First-principles data

chalcopyrite-type ZGP (-0.5% biaxial strain in the (001) plane) was studied in SCAN, where its energy relative to the unstrained structure equals 0.510 meV per atom and its half-trace of the in-plane stress tensor (compression negative) equals -0.799 GPa. ordered Mg0.75Hg0.25S (P-43m) (-2.25% uniaxial strain along [001]) was studied in DFT-LDA, where its energy relative to the unstrained structure equals 0.984 meV per atom and its axial stress under uniaxial loading (tensile positive) equals -0.560 GPa.